Simulation summary

At the r²SCAN+rVV10 level, N2O4 (P21/c) shows a magnetic moment per atom of 0.00 μ_B/atom.
At the r2SCAN level, Mg2Rh3In (Cmmm) shows a volume per atom of 15.3 Å³ per atom.